First-principles data

Task: estimate the r2SCAN+rVV10 result for MoTa (111) (No. 65).
Answer: vacuum work function 4.8 eV

Task: estimate the r2SCAN result for GeTh (010) (No. 62).
Answer: vacuum work function 2.9 eV

Q: What does r2SCAN give for the (20-1) surface of Zr3ZnGa3 (C2/m)?
A: The vacuum work function is 3.4 eV.

Q: What does r2SCAN+rVV10 give for GeMgRh2 (221) (No. 225)?
A: The vacuum work function is 4.1 eV.

Task: estimate the r2SCAN+rVV10 result for the (201) surface of Y4Se7 (P-42m).
Answer: vacuum work function 3.6 eV

Task: estimate the r2SCAN result for Ga2Pd2Sr (201) (No. 129).
Answer: vacuum work function 3.4 eV

Task: estimate the r2SCAN result for the (100) surface of Y2SiTe (I41/amd).
Answer: vacuum work function 3.9 eV

Task: estimate the r2SCAN result for the (100) surface of GdMnAl4 (Cmcm).
Answer: vacuum work function 4.0 eV

Q: What does r2SCAN give for Co3Ga2Gd (20-21) (No. 191)?
A: The vacuum work function is 4.2 eV.

Task: estimate the r2SCAN result for the (001) surface of ZrCd (P4/nmm).
Answer: vacuum work function 3.5 eV

Task: estimate the r2SCAN result for NiPSc (100) (No. 62) (nonmagnetic calculation).
Answer: vacuum work function 2.6 eV

Q: What does r2SCAN give for LaRuSi3 (110) (No. 107)?
A: The vacuum work function is 4.2 eV.

Task: estimate the r2SCAN result for Au2Nb (0001) (No. 191).
Answer: vacuum work function 4.4 eV

Q: What does r2SCAN give for ThCr2Si2-type As2Rh2Sr (116)?
A: The vacuum work function is 3.5 eV.

Q: What does r2SCAN give for the (11-2) surface of NiCu4Al5 (C2/m) (no spin)?
A: The vacuum work function is 4.3 eV.

Task: estimate the r2SCAN result for Ga5La2Zn3 (120) (No. 72).
Answer: vacuum work function 3.8 eV

Q: What does r2SCAN give for the (11-3) surface of CaPd3Sn2 (C2/m)?
A: The vacuum work function is 4.2 eV.

Task: estimate the r2SCAN+rVV10 result for FePZr (210) (No. 62) (nonmagnetic calculation).
Answer: vacuum work function 4.0 eV

Q: What does r2SCAN give for Na6PdSn2 (0001) (No. 166)?
A: The vacuum work function is 2.7 eV.

Task: estimate the r2SCAN result for Ge2IrLa2 (20-1) (No. 12).
Answer: vacuum work function 2.3 eV

Q: What does r2SCAN give for the (10-10) surface of V4AlC3 MAX phase (P63/mmc)?
A: The vacuum work function is 4.2 eV.

Q: What does RPBE give for Rh7Ru5 (201) (No. 65)?
A: The vacuum work function is 4.9 eV.

Q: What does r2SCAN give for C40 NbSi2 (22-43)?
A: The vacuum work function is 4.4 eV.
When NbSi2 (P6222) is measured, the work function is 4.34 eV.

Task: estimate the r2SCAN result for the (11-23) surface of Y2Rh3Ge (R-3m).
Answer: vacuum work function 3.7 eV